{"formula": "α-quartz SiO2(10-10) with 7.6 vicinal SiOH/nm²", "case": "band of the symmetric Si-C stretch of CH3 bonded to Si (mixed with the symmetric Si-O stretch of O bonded to two Si; one mode per cell) at the reacting site after the step O-H* + SiMe3(NMe2) → O-SiMe3* + HNMe2, computational cell 1.3 nm² in area", "xc": "HSE06-D3(BJ)", "remark": "not checked against measurements; the product may have lower forms; less sure, as it couples to atoms that were held", "infrared intensity (per cell, field normal to the surface) [km/mol]": 4.4}